Calculated properties

KBiP2S6 (space group P2_1)
functional: DFT (r2SCAN)
elastic constant (C46): 1.6 GPa

BaSb (space group P-62m)
functional: r²SCAN+rVV10 and r²SCAN
mean longitudinal polar phonon: 16 meV